Simulation summary

crystal	case	theory	remark	reacting Si-N distance at the transition state [Å]	reacting Zr-O distance at the transition state [Å]	reacting Si-O distance at the transition state [Å]	reacting Zr-N distance at the transition state [Å]
a-SiO2 with an OH site density of 4.1 sites/nm²	reaction O-[C3H9Si]* + Zr(NMe2)4 → O-Zr(NMe2)3* + [C3H9Si]NMe2 (Zr(NMe2)4 = tetrakis(dimethylamido)zirconium) at a full inhibitor layer of (dimethylamino)trimethylsilane (bound by SiMe3(NMe2) + H* → SiC3H9* + C2H7N; 2.8 per nm²), less one molecule per cell,, supercell area of 1.45 nm²	r2SCAN+rVV10	one patch of a glass that a learned potential made; the slab has a lower form	2.57	3.62	1.75	2.18